DFT results

According to r²SCAN on r²SCAN+rVV10 geometries, an unsupported (110) slab of rutile TiO2 (space group P42/mnm) containing 6 cation layers (2×1, no adsorbates, 1 Al_Ti + 1 F_O / 38 Å², dopants in cation layer 2 counted from the surface) (remark: not checked against measurements) has a solution energy (taking up corundum and HF and giving off rutile TiO2 and H2O) of -0.676 eV per Al and a dopant-induced shift in the vacuum-level step ΔE_vac (dopant side minus far side) of -0.09 eV.
According to one-shot HSE06 on r²SCAN+rVV10 orbitals and geometries, a free-standing (001) slab of antipolar orthorhombic (Pbca) HfO2 with 6 cation layers (indexed on a 10.0 × 5.2 × 5.0 Å cell, clean surfaces, 1 Al substituting for Hf and 1 interstitial H per 52 Å² cell, dopants in the subsurface cation layer) (remark: not checked against measurements; includes a lasting rearrangement of the host; includes a move of the H to the surface) has a dopant solution energy (sources: corundum and H2O, sink: monoclinic HfO2) of -0.604 eV per Al.
According to r²SCAN+rVV10, a substrate-free ZrO2 film with a thickness of 6 cation layers, cut parallel to the (111) plane of the polar Pca21 crystal (polar axis c, with 1 × (OH⁻ added on the positive face and H⁺ added on the negative face), doped with 1 Al for Zr and 1 interstitial H per 46 Å² cell, dopants in the outermost cation layer at the polarization's negative face) (remark: not checked against measurements; includes a lasting rearrangement of the host) has a dopant solution energy (sources: corundum and H2O, sink: monoclinic ZrO2) of -0.176 eV per Al.